| crystal | space group | functional | remark | enthalpy of formation [eV atom⁻¹] |
|---|---|---|---|---|
| CaIrMnO4 | P2/m | HSE06 | doubtful: it includes the strain energy of another functional's geometry | -1.76 |